DFT results

Formula, Space group, Method, States at the Fermi level per eV per atom of its element (La 5d), States at the Fermi level per eV per atom of its element (La 4f), States at the Fermi level per eV per atom of its element (Rh 4d), States at the Fermi level per eV per atom of its element (Pt 5d)
LaRhPt, Imma, r2SCAN, 0.60, 0.087, 0.60, 0.33